First-principles data

Calculations on Rh substituting for Pt in CuPtF6 (space group R-3) (1 in 4) with r²SCAN+D3(BJ)-ATM yield a DOS near E_F (about ±0.4 eV) of 0.344 states/eV per atom, a spin polarisation in the vicinity of the Fermi level of -73.40 %, a total spin magnetic moment of the cell of 4.998 Bohr magnetons and a highest spin moment of any atom of 0.859 Bohr magnetons.
Calculations on ordered In₀.₂Ga₀.₄Al₀.₄N(110) surface (space group I4mm) (t_film = 4.3 Å) with PBEsol yield an ionization energy of 4.4 eV.
Calculations on Rh₅Co(10-10) surface (space group P-3m1) (t_film = 4.6 Å) with r2SCAN yield an average distance from each atom to its closest neighbor of 2.531 Å, a distance between the top and bottom atomic planes of the slab of 3.615 Å and a closest atom–atom distance of 2.364 Å.
Calculations on substitutional cerium on the zirconium site in cubic ZrC (1 in every 16 substituted) with r²SCAN+SOC yield a DOS near E_F (about ±0.4 eV) of 0.162 states/eV per atom.
Calculations on substitutional chromium on the cobalt site in monoclinic Pb₂CoTeO₆ (space group C2/m) (1 in every 4 substituted) with r2SCAN yield an a of 9.759 Å, a unit-cell parameter b of 5.658 Å, a c of 5.737 Å, an average nearest-neighbor distance at the 6-coordinate dopant site of 2.035 Å and a ΔV/V (per-atom volumes) of -0.215 %.
Calculations on a neutral tantalum antisite on the nickel site in TaCo₂Ni (space group P4/mmm) (pure-element reservoirs, 32-atom supercell) with BEEF-vdW (remark: doubtful: it includes the strain energy of another functional's geometry) yield an E_f of 2.1 eV.
Calculations on Co₄Pd₃Pt (space group Cm) with PET-OMat-S (machine-learned potential) yield a mean atomic volume of 13 Å³/atom.
With PBEsol, we obtain for Sr2TaNO3 (space group Cmcm) (remark: doubtful) an average high-frequency dielectric constant of 5.770 and a static refractive index n(0) averaged over directions of 2.402.
Calculations on a sheet of ZnPS3 with HISS yield a calculated width of the largest electronic gap close to E_F of 4.789 eV and a calculated gap between the highest occupied and lowest unoccupied levels of 4.789 eV.
With r2SCAN, we obtain for La₃NiAl₃Ge₂ (space group P-62m) a calculated band gap of 0.0 eV.
Calculations on ordered BaAl₀.₇₅In₀.₂₅SnH (space group P3m1) with MACE-MPA-0 (machine-learned potential) yield a θ_D from the mean sound velocity of 255.2 K.
Calculations on Cu₃VSTe₃ (space group R3m) with HSE06 yield a volumetric mass density of 5.451 g/cm3, an average distance from each atom to its closest neighbor of 2.355 Å, an a of 8.112 Å, a c of 10.53 Å and an average distance d_avg from Te to the 4 nearest atoms of 2.570 Å.
Calculations on a sheet of BiSb5SeTe8 (space group Cm) (1 layer) with LDA (remark: doubtful) yield a conduction band minimum below the vacuum level of 4.5 eV.
With HSE06, we obtain for YbCuSb(11-20) surface (space group P6₃mc) (t_film = 4.5 Å) (remark: doubtful: this k-mesh is coarse for a metal; 4f levels left out) an ionization energy of 4.2 eV.
Calculations on ordered HfTa₀.₅Nb₀.₅C₂ (space group I4/mmm) with LAK yield a DOS near E_F (about ±0.4 eV) of 0.250 states/eV per atom.
Calculations on NbMn₄P₂ (space group P4₂/mnm) with PET-OMat-S (machine-learned potential) yield a C44 of 133.5 GPa, a polycrystalline Poisson's ratio ν (Hill average) of 0.266, a longitudinal sound velocity v_l (polycrystalline) of 6.984 km/s, a polycrystalline transverse sound velocity of 3.945 km/s and a θ_D from the mean sound velocity of 570.3 K.